Simulation summary

[DFT-r2SCAN] Pb₂ZrTiO₆ in P4/mmm: average volume per atom = 13.4 Å³ per atom
[GFN1-xTB (tight binding)] Si₁₁C in Pm, biaxially strained by +1% in the (001) plane: average volume per atom = 20.3 Å³ per atom
[PET-MAD-S 1.6 (machine-learned potential)] Sn2Si4CGe5 in Cm, at 4 GPa: average volume per atom = 20.4 Å³ per atom
[MACE-MPA-0 (machine-learned potential)] B2 PdIn: average volume per atom = 17.8 Å³ per atom